Calculated properties

optB88-vdW predicts that a neutral W interstitial (W$_{i}$) in W$_3$MoS$_7$Se (Pm, #6) (supercell size: 24 atoms, reference: pure elements) (remark: doubtful: it includes the strain energy of another functional's geometry) has a defect formation enthalpy ΔH$_f$ of 3.93 eV.
vdW-DF3-opt1 gives a thin (001)-oriented layer of Pd$_2$Al (thickness ~15 Å, Pt replacing the outermost Pd atoms) a theoretical energy gap of 0.00 eV.
PET-OMat-S (machine-learned potential) gives TiMnIrGe (F$\bar{4}$3m, #216) a lowest zone-center optical phonon frequency (negative if imaginary) of 194.7 cm⁻¹.
r2SCAN+rVV10 gives the (110) surface of Ba$_5$AuAg$_4$ (P4/mmm, #123) (8.5 Å thick film) a D(E) averaged from about 0.2 eV below to about 0.2 eV above E$_F$ of 0.942 states/eV per atom.
DFT (r2SCAN) predicts that the (010) surface of BiGaSe3 (P21/m) (11.7 Å film) (remark: doubtful: it includes the strain energy of another functional's geometry) has a surface formation energy of 0.23 J/m2.
SevenNet-0 (machine-learned potential) predicts that substitutional Co on the Al site (Co$_{Al}$) (next to 6 Al and 8 Ru) in Ru$_2$Al$_3$ (I4/mmm, #139) (substituted fraction x = 1/15) has a substitutional energy of 2.29 eV.
DFT (PBEsol) predicts that Co$_2$GaGe (Fm$\bar{3}$m, #225) has a K$_0$ of 191 GPa.
r2SCAN-L predicts that substitutional La on the Ca site (La$_{Ca}$) in Ca$_2$MgCu$_4$Si$_3$ (C222, #21) (substituted fraction x = 1/6) (remark: doubtful: it includes the strain energy of another functional's geometry) has a substitutional energy of -0.77 eV.